perovskite BaZrS3 in Pnma was studied in r2SCAN+rVV10 and r2SCAN, where its electron Frohlich coupling equals 1.21, its electron polaron binding equals 47 meV, its electron polaron mass equals 0.43 m_e and its mean longitudinal polar phonon equals 38 meV.